{"compound": "TiLiRbF6", "space_group": "P312", "method": "HSE06", "volume [Å³ per atom]": 16}
{"compound": "CuLa2Si", "space_group": "Pmm2", "method": "mBEEF", "formation energy [eV per atom]": -0.4}
{"compound": "GaPtNb", "space_group": "F-43m", "method": "r2SCAN", "Poisson's ratio (Hill average)": 0.321, "longitudinal speed of sound in a polycrystal [km/s]": 5.085, "transverse speed of sound in a polycrystal [km/s]": 2.610, "elastic Debye temperature [K]": 330.6}
{"compound": "GaAl2As3", "space_group": "I-4m2", "system": "-1.2% biaxial strain in the (110) plane", "method": "HSE06", "calculated band gap [eV]": 2.0}
{"compound": "C3BrN", "space_group": "P21/m", "method": "rVV10", "lowest optical phonon at the zone centre (negative if imaginary) [cm⁻¹]": 39.83}
{"compound": "GaHf2C", "space_group": "R-3m", "system": "+0.75% uniaxial strain along [11-20]", "method": "MS-B86bl", "density of states within about 0.2 eV of the Fermi level [states/eV per atom]": 0.274, "mean Fermi velocity [10⁵ m/s]": 6.558}
{"compound": "BaSi2", "space_group": "P4332", "system": "+2.4% biaxial strain in the (001) plane", "method": "r2SCAN", "density [g/cm³]": 4.077, "mean distance to the nearest neighbour [Å]": 2.770, "shortest distance from Si to its first shell of neighbours [Å]": 2.468, "longest distance from Si to its first shell of neighbours [Å]": 2.491, "strain normal to the (001) plane [%]": -1.804, "expt.": "unstrained BaSi2 (orthorhombic BaSi2 type, Pnma): density 3.68 g/cm³"}
{"compound": "zinc-blende SiGe", "space_group": "F-43m", "system": "+2.25% uniaxial strain along [110]", "method": "r2SCAN", "lowest optical phonon at the zone centre (negative if imaginary) [cm⁻¹]": 403.9}
{"compound": "Fr6H2BrCl3", "space_group": "Cm", "system": "+3% biaxial strain in the (100) plane", "method": "HSE06", "volume [Å³ per atom]": 45}
{"compound": "Ir3Rb2CsSe6", "space_group": "Cm", "method": "PBEsol", "shear modulus (Hill average) [GPa]": 33.29, "Young's modulus (Hill average) [GPa]": 84.80, "Poisson's ratio (Hill average)": 0.274, "longitudinal speed of sound in a polycrystal [km/s]": 3.701, "transverse speed of sound in a polycrystal [km/s]": 2.066}
{"compound": "AlTi2W", "space_group": "P42/mmc", "method": "HSE06", "remark": "doubtful: it includes the strain energy of another functional's geometry", "formation energy [eV per atom]": -0.1}
{"compound": "Sn2AgMgSr", "space_group": "I-4m2", "system": "-3% uniaxial strain along [001]", "method": "r2SCAN", "remark": "without LO-TO splitting", "highest zone-center phonon frequency [cm⁻¹]": 244}